- GaN, Mn substitutional on Ga complexed with an As substitutional on N, charge +2, spin 1, about C3v symmetry, nucleus: Ga with 4 N at 1.94 to 1.98 Å, 4.75 Å from the atom with the most spin: HSE quadrupole coupling eQVzz/h of ⁶⁹Ga 13.6 MHz, field-gradient asymmetry η 0.00, net spin on the atom (in its Voronoi cell) 0.001 electrons, net p spin on the atom (in its PAW sphere) 0.001 electrons
- amorphous indium gallium zinc oxide with an atomic ratio of In:Ga:Zn = 2:1:1, O atom (bonded to 3 In and 1 Ga; 2.61 Å from the defect) at an O vacancy holding one H (charge +1; as H on metal; the missing O was bonded to 1 In, 2 Ga and 1 Zn; nearest metals Ga at 1.8 Å, Zn at 1.8 Å, In at 2.2 Å, Ga at 2.9 Å and In at 3.7 Å): HSE06 on r²SCAN geometries (remark: such values missed their lab check; a learned potential made the glass; the sign means little, as η is near 1) quadrupole coupling C_Q of ¹⁷O 1.74 MHz
- Cl monomer on bare RuO$_{2}$(110): r²SCAN+rVV10 (remark: this method missed its lab check on barriers; the slab's magnetism may be an artefact) hopping diffusion barrier in the easiest direction 0.621 eV
- β-phase Ga$_{2}$O$_{3}$ (C2/m) at a doping level of 1.6×10²¹ cm⁻³ (Se substituting for 4.17% of the Ga atoms), neutral dopants periodically arranged on C$_{s}$ sites with 4-fold oxygen coordination, undoped lattice constants from r2SCAN, SOC omitted: HSE06 on r²SCAN geometries (remark: not checked against measurements; another form is close in energy, and other methods may prefer it) magnetic moment per dopant 1 μB, magnetic moment on Se 0.47 μB, magnetic moment on Se's neighbors 0.28 μB
- polar orthorhombic (Pca21) Hf0.5Zr0.5O2 with Be on 3.12% of the cation sites and compensating vacancies on 1.56% of the O sites, (001) film at +2% biaxial strain, one quasi-random Zr16Hf15BeO63 cell, uniform polarization reversal with oxygen crossing the cation planes, through Pbcm: r²SCAN+rVV10 mean travel of the anions relative to the cations 0.808 Å, effective charge of an anion over its travel -1.99 e
- alpha-Al$_{2}$O$_{3}$ (R-3c), Si substitutional on Al complexed with a Hf substitutional on Al, charge +1, spin 1/2, about C3 symmetry, nucleus: O with 4 Al at 1.86 to 1.98 Å, 4.95 Å from the atom with the most spin, mean of 3 alike: HSE (remark: this charge is never the stable one) principal ¹⁷O hyperfine value (smallest in size) -2.32 MHz, principal ¹⁷O hyperfine value (middle in size) -2.37 MHz, principal ¹⁷O hyperfine value (largest in size) -4.52 MHz, core-polarization part of the isotropic ¹⁷O hyperfine coupling 0.45 MHz
- ordered In$_{0.25}$Al$_{0.75}$P (P-43m), Si substitutional on P, atomically ordered alloy: HSE (remark: not checked against measurements) highest stable charge 1 e, lowest stable charge -1 e
- gaseous Fe(OH), name: hydroxoiron: binary-encounter-Bethe (BEB) theory on G0W0 levels//ωB97X-D3(BJ) (remark: not checked against measurements; a ground state's spin is unsure) total electron-impact ionization cross section at 50 eV 5.83 Å², total electron-impact ionization cross section at 70 eV 6.20 Å², total electron-impact ionization cross section at 100 eV 6.23 Å², total electron-impact ionization cross section at 200 eV 5.39 Å², total electron-impact ionization cross section at 500 eV 3.51 Å², total electron-impact ionization cross section at 1000 eV 2.23 Å²